DFT results

compound	space group	theory	E_f [eV per atom]
Au1 Sc4 Zn3	P4/mmm, #123	r²SCAN	-0.53
C14H4N2O8Zn2	P4_2/mnm, #136	r²SCAN+rVV10	-0.57
SrAgZn2Sn	Imm2	r²SCAN	-0.32
Br6 Cd1 K1 Pu1	P-31c, #163	r²SCAN+U	-1.68
Dy1 K3 Pr2 S6	C2/m, #12	r²SCAN+rVV10	-2.15
Ba2 La1 O6 Rh1	Fm-3m, #225	r²SCAN	-2.47
Ca1 O6 Pb2 W1	P2_1/c, #14	r²SCAN	-2.17
Ir2 Si4 Y1	Pnma, #62	r²SCAN	-0.82
Na2BaCeBr8	P2/m	r²SCAN+rVV10	-1.89
Cu1 K2 O6 Pt2	C2/m, #12	r²SCAN+U	-1.12
CsRb2MgF5	Immm	r²SCAN	-3.24
Ba2 Ga3 Mg1 Zn4	P-4m2, #115	r²SCAN	-0.33
Ra2PtAmO6	Fm-3m	r²SCAN	-2.35
MgNiGe	I4/mmm	r²SCAN	-0.33
As2 Fe1 Hf2	P6_3/mmc, #194	r²SCAN	-0.75
Sb3 Sc2 Y1	I4/mmm, #139	r²SCAN+rVV10	-1.20
Mn1 Pt2 Zn2	Cmmm, #65	r²SCAN	-0.53
BaLaMg2Co	P4/mmm	r²SCAN	0.00
As4 Ba4 Nb1	P4_2/nmc, #137	r²SCAN+rVV10	-1.18
Ir4 Pd1 V5	P4/mmm, #123	r²SCAN	-0.49
Rh3 Sc2 Sn1	P-3m1, #164	r²SCAN	-0.97
As1 Ga1 Mg1	Cmcm, #63	r²SCAN	-0.43
Sb2 Si1 Ti5	I4/mcm, #140	r²SCAN	-0.70
Fr2 I6 K1 Sc1	Fm-3m, #225	r²SCAN+rVV10	-1.61